Formula	Space group	Functional	Result	measured
Ru5Ni2Si4	P3m1	PET-OMat-S (machine-learned potential)	enthalpy of formation -0.3 eV per atom	-
tetragonal carbon dioxide (CO2)	P42/mnm	HSE06+D3	c-axis length 4.818 Å; theoretical density 1.613 g/cm³; average distance from each atom to its closest neighbor 1.162 Å	CO2 (solid, Pa-3): density = 1.568 g/cm³ (solid)